First-principles data

KBa4Sb3O (I4/mcm, #140), uniaxial strain ∥ [001]: -1%
functional: DFT-PBE
E(ε) − E(0): 0.481 meV per atom
uniaxial stress σ (positive in tension): -0.394 GPa